1. Ba2SnSbP in P21/m: r2SCAN+rVV10 shifted to the HSE06 gap calculated onset above band gap 0.62 eV, onset of direct absorption at 10 per μm 1.64 eV, direct absorption at 589 nm 20 per μm, efficiency of an ideal solar cell 0.5 μm thick by direct absorption 2.0 %
2. ScBe13 in Fm-3c: r2SCAN plasma frequency 4.20 eV, rms Fermi velocity 5.68 ×10⁵ m/s, resistivity times mean free path 16.8 ×10⁻¹⁶ Ω m²
3. Ba2RhPtGe in P4/nmm: r2SCAN wavelength (dip in reflectance) 550 nm, reflectance (dip in reflectance) 33 %
4. NiAlTe in R3m: HSE06 calculated band gap with spin-orbit coupling 0.00 eV
5. Mn2Fe3Ge in I41/amd: r2SCAN states at the Fermi level 0.52 per eV per atom
6. Ti3Mn2Pt in P4/mmm: r2SCAN plasma frequency 3.37 eV, rms Fermi velocity 5.03 ×10⁵ m/s, resistivity times mean free path 24.4 ×10⁻¹⁶ Ω m², lowest plasma frequency 2.70 eV, highest plasma frequency 3.65 eV, resistivity times mean free path along best axis 22.3 ×10⁻¹⁶ Ω m²
7. HoErCBr2 in P3m1: r2SCAN+rVV10 hole mass (in the ab plane) 1.2 m_e, hole mass (along c) 21 m_e
8. C28H34N4 in P-1: r2SCAN+SOC valence spin splitting 0.00 meV, valence spin splitting coefficient α 0.00 eV Å, conduction spin splitting 0.00 meV, conduction spin splitting coefficient α 0.00 eV Å
9. CuAlAsO in P4/nmm: r2SCAN (remark: elastically unstable) density 5.57 g/cm³
10. La2PtAl in Amm2: r2SCAN plasma frequency 2.96 eV, rms Fermi velocity 3.02 ×10⁵ m/s, resistivity times mean free path 19.0 ×10⁻¹⁶ Ω m², lowest plasma frequency 2.48 eV, highest plasma frequency 3.36 eV, resistivity times mean free path along best axis 15.8 ×10⁻¹⁶ Ω m²
11. Sc5ZrRu4 in P4/mmm: r2SCAN unscreened plasma energy of free electrons 4.94 eV, least unscreened plasma energy over polarisations 3.49 eV, lowest plasmon 11.91 eV, sunlight absorbed by an opaque piece 42 %, daylight through a 10 nm film 30 %, width of hyperbolic range 0.00 eV
12. RaTl2Po2 in R-3m: r2SCAN+rVV10 energy above hull 12 meV/atom, cohesive energy 3.08 eV/atom, density 8.47 g/cm³, formation energy with spin-orbit coupling -0.744 eV/atom